Crystal & Space group & Case & Theory & Remark & Result \\
\hline
Al35MoN36 & P3m1 & - & r²SCAN & the magnetic order is undecided & magnetization M 0.01 μ_B/atom \\
Li4MnW3O12 & P2 & - & r2SCAN+U & - & formation enthalpy -2.28 eV atom⁻¹ \\
AlSiTe & R-3m & - & r²SCAN & - & hole effective mass in the heaviest direction 1.47 m_e; energy separation to the next band at the valence band maximum 0.84 eV; minimum VB1–VB2 splitting over states near the VBM 0.74 eV; depth of the highest opposite-spin valence state below the valence band maximum 0.00 eV \\
PbZn2GeN4 & Pmn21 & - & HSE & - & magnetization M 0.00 μ_B/atom \\
Rb3BiSe3 & P213 & - & r2SCANh & - & magnetization M 0.00 μ_B/atom \\
CrZr7O16 & P1 & - & r²SCAN & - & formation enthalpy -3.50 eV atom⁻¹ \\
Sr20BiAu7O32 & Fmm2 & non-spin-polarized & r2SCANh & - & formation enthalpy -2.18 eV atom⁻¹ \\
ordered Hf0.5Zr2.5C2 (11-2) surface & C2/m & - & r²SCAN & - & WF 3.38 eV \\
Pd8Si2P & C2/m & - & r²SCAN & - & elastic shear modulus 41 GPa; Young's modulus of elasticity 115 GPa \\
ordered AgBSe0.5S1.5 & C2 & - & the study of doping limits (r2SCAN, against HSE06's band edges) & - & n-type doping limit below the CBM 1.74 eV \\
Si2Te & Cmcm & - & r2SCAN+rVV10 & - & magnetization M 0.00 μ_B/atom \\
La3Sn & Pm-3m & - & r²SCAN & - & D_calc 6.91 g cm⁻³; decomposition energy ΔEd (compound minus competing phases) -1 meV per atom; atomization energy per atom 4.31 eV atom⁻¹; DOS at EF 1.27 per eV per atom \\